Computed values

[DFT (r2SCAN)] tetragonal CaNiRuGe2 (calcium nickel ruthenium germanide) (space group I-4m2, #119), (100) face, d_slab = 6.0 Å: density of states within about 0.2 eV of the Fermi level = 0.625 states/eV per atom
[DFT-PBEsol] (100)-oriented tetragonal Sr-Ca-Ga compound SrCa2Ga2 surface (space group P4/mbm, #127), d_slab = 12.3 Å (remark: doubtful): density of states within about 0.2 eV of the Fermi level = 0.873 states/eV per atom
[HISS] (110)-oriented tetragonal Ta-W compound Ta5W surface (space group P4/mmm, #123), d_slab = 9.2 Å (remark: doubtful): density of states within about 0.2 eV of the Fermi level = 0.614 states/eV per atom
[DFT (r2SCAN)] (100)-oriented monoclinic Zr-Pt-Ga compound Zr2Pt2Ga surface (space group C2/c, #15), d_slab = 13.3 Å: density of states within about 0.2 eV of the Fermi level = 0.698 states/eV per atom
[v2-sregTM] tetragonal SrMg2SnSi (strontium magnesium tin silicide) (space group I4mm, #107): density of states within about 0.2 eV of the Fermi level = 0.330 states/eV per atom
[DFT (r2SCAN)] (110)-oriented orthorhombic Fe-Pd-Ni compound Fe4PdNi5 surface (space group Pmmm, #47), d_slab = 6.1 Å: density of states within about 0.2 eV of the Fermi level = 0.801 states/eV per atom, spin polarisation near the Fermi level = -68.14 %, largest spin moment on one atom = 3.109 μB
[DFT-PBEsol] trigonal Ni-In-Bi compound Ni2In2Bi (space group P3m1, #156): density of states within about 0.2 eV of the Fermi level = 0.495 states/eV per atom
[DFT (LDA)] Ti4C2AsP (space group P-6m2), (11-20) surface, 7.8 Å film: density of states within about 0.2 eV of the Fermi level = 0.445 states/eV per atom